EAM (force field) run on Fe6Co6NiPt (space group Amm2) (remark: doubtful: the cell and its end members may not have kept one structure) finished: energy of mixing from Fe3Co3Ni and Fe3Co3Pt in the I4mm structure = 18.21 meV/atom